First-principles data

BiAuLa (space group R-3m)
functional: r2SCAN+rVV10
Fermi-level density of states: 0.26 per eV per atom

Zr2Ni2Au (space group P4/mbm)
functional: r2SCAN
cell volume per atom: 16.2 A^3/atom

ZrInGa2 (space group P4/mmm)
functional: r2SCAN
real part of the dielectric constant at a wavelength of 633 nm: -5.5
imaginary part of the dielectric function at 633 nm: 20

HgLiCl<sub>3</sub> (space group Cmc2<sub>1</sub>)
functional: HSE06
calculated E<sub>g</sub> (direct): 3.23 eV
calculated E<sub>g</sub> (with SOC): 3.21 eV
calculated minimum vertical band gap in the presence of SOC: 3.21 eV